Calculated properties

baddeleyite (zirconia), Pd substitutional on Zr, spin magnetic moments of 1 and 0 μB in charge states -1 and -2, respectively, metastable in charge state -1 by hybrid DFT (HSE06) => (−/2−) level relative to the valence band maximum 1.84 eV, (−/2−) level's depth below the conduction band minimum 3.45 eV
bilayer of WSiGeN4 (N-Ge-N-W-N-Si-N from the bottom) on WSiGeN4 (N-Si-N-W-N-Ge-N from the bottom) in AbBcBbA CbBaBbC stacking, stacking listed bottom to top, anions in uppercase by HSE06 on r²SCAN+rVV10 geometries (remark: not checked against measurements) => energy of the valence band top at the Gamma point measured from the vacuum level above -5.250 eV, fraction of the VBM state localized on layer 1 from the bottom 50 %, fraction of the VBM state localized on layer 2 from the bottom 50 %, energy of the conduction band bottom at K with the top-side vacuum level set to zero -3.128 eV, fraction of the CBM state localized on layer 1 from the bottom 50 %, fraction of the CBM state localized on layer 2 from the bottom 50 %
gas-phase abstraction Cu(P(CH3)3)(acac) + OH → Cu(P(CH2)(CH3)2)(acac) + H2O, acac: acetylacetonate by PW6B95-D3(BJ)//ωB97X-D3(BJ) (remark: the same calculation in ωB97M-V missed its lab check on activation energies) => ΔH‡(298 K) relative to separated reactants on the doublet surface -77.4 kJ/mol
copper dialuminide (space group I4/mcm, no. 140), Os diffusion via vacancies, on the Al sublattice, in a pair with one Al vacancy by optB86b-vdW on r²SCAN geometries (remark: not checked against measurements; activation energies built on it missed their lab check) => barrier to long-range 3D migration 1.01 eV, maximum saddle-point energy of the dopant-moving jumps, with the lowest dopant–vacancy pair as zero 1.01 eV
a-InGaZnO (In:Ga:Zn = 3:2:1), In atom (with a share of the trapped electrons; neighbours O at 2.12, 2.20, 2.21 and 2.34 Å; nearest metal Ga at 2.69 Å; 4.77 Å from the defect) at interstitial H (charge -1; as a hydroxyl; nearest metals Ga at 2.3 Å, In at 2.5 Å, Ga at 2.5 Å, In at 2.6 Å and In at 2.9 Å) by DFT (r2SCAN) (remark: such values missed their lab check, which had only other elements; a learned potential made the glass; metals trap two of the electrons, and in HSE06 such forms are almost never as stable as charge +1; includes a lasting rearrangement of the glass; the sign means little, as η is near 1) => quadrupole coupling constant C_Q of ¹¹⁵In 196 MHz, electric field gradient asymmetry parameter 0.86
4H-SiC (space group P63mc), B on C's site next to Ge on Si's site, 4H polytype, charge +1, spin 1, on the hexagonal site of Si and the quasi-cubic site of C, about C1 symmetry, nucleus: C with 4 Si at 1.89 to 1.90 Å, 3.04 Å from the atom with the most spin by hybrid DFT (HSE06) (remark: the ground state is unsure) => principal ¹³C hyperfine coupling constant of smallest magnitude 0.83 MHz, middle principal component of the carbon-13 HFC tensor (ordered by magnitude) 2.72 MHz, largest-magnitude principal component of the carbon-13 HFC tensor 18.8 MHz, part of the ¹³C hyperfine constant a_iso due to core-electron spin polarization -7.34 MHz
rhodium silicide (space group P2_13, no. 198), B20 structure, tension along [100], transverse stresses relaxed by RPBE => Cauchy stress at 6.2% tensile strain 5.21 GPa, Cauchy stress at 7.5% tensile strain 4.93 GPa
single Si atom on free-standing monolayer 1H-WSe2 with two Se vacancies, one per face, as close together as possible by r²SCAN+rVV10 (remark: r2SCAN+rVV10 missed the one such barrier measured; bonds of the sheet break open) => transition-state energy for permeation relative to the free atom -2.44 eV, transmission transition-state energy referenced to the adsorbed atom on the undefected layer -1.23 eV
Al-doped CdTe (F-43m, 9.0×10²⁰ cm⁻³, 6.25% of Cd sites substituted), ordered doping with neutral centers, lattice parameters constrained to undoped r2SCAN+rVV10 values, excluding spin-orbit coupling by TASK on r²SCAN geometries (remark: the same calculation in HSE06 missed its lab check; the sampled k-points may miss some valleys) => optical band gap widening (undoped host, same electron concentration, jellium background) 1.104 eV, optical mass of the pristine host at the same free-electron density with compensating jellium 0.416 m₀, bare plasma frequency ωp of the dopant-free host with equally many electrons in jellium 1.73 eV
low-density amorphous InGaZnO4 (5.24 g/cm³), O atom (bonded to 2 In and 1 Zn; 3.13 Å from the defect) at an O vacancy with one H 4.2 Å away (charge -1; as H on metal; the missing O was bonded to 2 In and 1 Zn; the metals nearest to the vacant site are In at 1.6 Å, In at 1.8 Å, Zn at 2.2 Å, Zn at 2.6 Å and In at 3.4 Å) by HSE06 on r²SCAN geometries (remark: such values missed their lab check; a learned potential made the glass; metals trap two of the electrons, and in HSE06 such forms are almost never as stable as charge +1) => ¹⁷O quadrupole coupling C_Q (eQV_zz/h) 5.77 MHz
amorphous In-Ga oxide (In:Ga = 1:5), O atom (bonded to 3 Ga; 2.65 Å from the defect) at interstitial H (charge +1; as a hydroxyl; nearest metals Ga at 2.4 Å, Ga at 2.5 Å, In at 2.5 Å, Ga at 2.7 Å and Ga at 3.3 Å) by DFT (r2SCAN) (remark: such values missed their lab check; a learned potential made the glass) => ¹⁷O quadrupole coupling C_Q (eQV_zz/h) 7.42 MHz, electric field gradient asymmetry parameter 0.07
H/Si0.5Ge0.5(100)-(2×1) at a coverage of one H on each dimer atom, etch step (*Si)SiH3 → *SiH + SiH2(g) (SiH2 leaving; once the site has reacted with 2 H2), Si site (starting bonds H 1.48, H 1.49, H 1.49, Si 2.35 Å) whose 1.48 Å and 2.35 Å bonds are both broken, cell area 1.22 nm² by HSE06-D3(BJ)//r²SCAN+rVV10 (remark: r2SCAN+rVV10 missed its lab check on barriers; a lower path may exist; may include the relief of strain in an etched pit; no saddle was found; one random arrangement of the alloy) => reaction barrier height 2.91 eV
amorphous ternary oxide containing indium and gallium in a mole ratio of 1 to 1, In atom (neighbours O at 2.07, 2.10, 2.12, 2.30 and 2.32 Å; nearest metal In at 3.18 Å; 1.93 Å from the defect) at an O vacancy (charge +2; the missing O was bonded to 2 In and 1 Ga; nearest metals In at 1.9 Å, In at 2.3 Å, Ga at 2.6 Å, Ga at 3.1 Å and In at 3.2 Å) by DFT (r2SCAN) (remark: such values missed their lab check, which had only other elements; a learned potential made the glass) => quadrupole coupling constant C_Q of ¹¹⁵In -290 MHz, electric field gradient asymmetry parameter 0.74
HF-induced cleavage of the Sn-O bond in the Sn(OH)3-OZn(OH)(H2O)2 cluster model of an In, Ga, Zn or Sn oxide (e.g. IGZO or ITO), in aqueous solution, alternative path (not the lowest found) with the incoming ligand adding to the metal first, 3 extra explicit waters, 1 M etchant by LC-ωPBE-D3(BJ)/SMD//B3LYP-D4 (remark: this method missed its lab check; the metal has fewer neighbors than in many solids, so may react far more easily than its film; the metal may hold too few waters; ωB97M-V's barriers on metals are below measured ones; forms with a further bridge, which can be much lower, were left out) => overall free-energy barrier ΔG‡ (25 °C, largest climb from the reactants or any earlier minimum) 56.4 kJ/mol
amorphous ternary oxide containing indium and zinc in a mole ratio of 5 to 1, nearest metal to an H on metal at interstitial H (charge -1) by HSE06 on r²SCAN geometries (remark: such values missed their lab check; a learned potential made the glass; some sites include a lasting rearrangement of the glass; most sites probably have a lower form) => magnitude of the ⁶⁷Zn quadrupole coupling constant C_Q, averaged over 5 sites where the metal is Zn 16.4 MHz, minimum magnitude of the ⁶⁷Zn quadrupolar coupling constant C_Q over 5 sites where that atom is Zn 12.4 MHz, ⁶⁷Zn NMR quadrupolar coupling magnitude abs(C_Q), highest of 5 Zn sites 20.3 MHz, site-to-site variation in the absolute ⁶⁷Zn quadrupole coupling constant C_Q (1σ, 5 zinc sites) 3.3 MHz
inward diffusion of O at the Si-terminated PtSi(011) surface, axes b < a < c, 1.3 O atoms/nm², from its most stable site up to 2.37 Å deep to that 2.37 to 4.73 Å deep by rev-vdW-DF2 + harmonic transition-state theory (remark: not checked against measurements; metastable, as a structure with a displaced host atom lies lower) => decadic logarithm of the 200 °C rate coefficient in s⁻¹ 0.3, decadic logarithm of the 300 °C rate coefficient in s⁻¹ 2.5, decadic logarithm of the 400 °C rate coefficient in s⁻¹ 4.1
a-InGaZnO (In:Ga:Zn = 1:3:2), In atom (bonded to 6 O; 3.85 Å from the defect) at an O vacancy (charge 0; the missing O was bonded to 2 Ga and 2 Zn; nearest metals Zn at 1.5 Å, Ga at 1.5 Å, Zn at 2.3 Å, Ga at 2.3 Å and Ga at 3.5 Å) by LAK on r²SCAN geometries (remark: such values missed their lab check, which had only other elements; a learned potential made the glass) => quadrupole coupling constant C_Q of ¹¹⁵In 175 MHz
wurtzite aluminum nitride, defect pair of a Ca substitutional on Al and a Zn substitutional on Al, energetically preferred configuration in each charge state by DFT (r2SCAN) (remark: the spin is unsure; one charge would lose its carrier to a band; not checked against measurements) => (+/0) level relative to the valence band maximum -0.01 eV, pressure coefficient of the (+1/0) transition level relative to the valence band maximum -2 meV/GPa, pressure coefficient of EC − ε(+1/0) 44 meV/GPa
amorphous Ga-Zn oxide (Ga:Zn = 5:1), O atom (of a hydroxyl; neighbours Ga at 1.96 Å (which has 5 O), Ga at 1.97 Å (5 O); H at 1.005 Å; 1.01 Å from the defect) at interstitial H (charge +1; as a hydroxyl; nearest metals Ga at 2.3 Å, Ga at 2.4 Å, Ga at 2.5 Å, Ga at 2.6 Å and Ga at 3.4 Å) by HSE06 on r²SCAN geometries (remark: such values missed their lab check; a learned potential made the glass; includes a lasting rearrangement of the glass) => ¹⁷O quadrupole coupling C_Q (eQV_zz/h) 7.44 MHz, electric field gradient asymmetry parameter 0.12
one indium atom incorporated on the scandium sublattice in the outermost plane of the scandium-terminated (010) face of ScSi, b > a > c, In off-site after relaxation by rev-vdW-DF2 (remark: run without spin, though it may be magnetic) => vertical position of In above the clean surface's outermost atoms 0.82 angstrom, displacement Δr of In from its nominal lattice site 0.82 angstrom, minimum In–Si interatomic distance 3.00 angstrom, q_Bader(In) 0.24 e, maximum relaxation distance of any host atom 0.06 angstrom
surface-fluorinated bixbyite Y2O3(111) (F coverage: 3.1 atoms/nm²), reaction Y* + 3 F* + 2 pyridine(g) → Y vacancy + YF3(py)2(g) (py = pyridine) at a top Y atom (originally bonded to 3 O and 3 F), 1.94 nm² surface cell by ωB97M-V//r²SCAN+rVV10 (remark: not checked against measurements) => energy change of the overall reaction per etched atom 6.44 eV
Na_Nb substitutional defect in amorphous NbN, average over sites by PBEsol on r²SCAN geometries (remark: not checked against measurements; a learned potential made the glass; sites were chosen for an easy hop of the host's atom) => dopant–vacancy pair binding energy, adjacent Nb vacancy, positive if attractive 0.11 eV, vacancy-mediated migration barrier into an adjacent Nb vacancy 0.34 eV, relative activation energy for vacancy hopping vs Nb (barrier difference less binding) -1.63 eV
Ni at the (11-24)[1-100] symmetric tilt grain boundary in hcp Ru, substituting for Ru, 3.1 solute atoms per nm² by r²SCAN + Landauer transport (remark: this method missed its lab check on pure metals' clean boundaries; may not be converged) => ΔγGB (specific resistance change from the clean GB) 0.015 fΩ m², RA 0.757 fΩ m², mean electron reflectivity 57.2 %, Landauer conductance per unit cross-sectional area 0.7546 ×10¹⁵ S/m²
Al2SiO5 in the amorphous state, reaction Al-O + NH3 → Al-NH2 + H-O of one molecule with one Al-O bond, product state for one 1.7 Å Al–O bond chosen for a low-energy transition state, attacked Al bonded to 4 O, leaving O bonded to 2 Al with a bond angle of 126° by r²SCAN+rVV10 (remark: a learned potential made the glass; other bonds change too; the attacked bond doesn't fully break) => QTAIM charge of the attacked Al center 2.51 e, Bader charge of the leaving oxygen -1.52 e, atoms-in-molecules (AIM) net charge of the molecule's nitrogen -1.63 e, Bader charge of the transferred hydrogen 0.66 e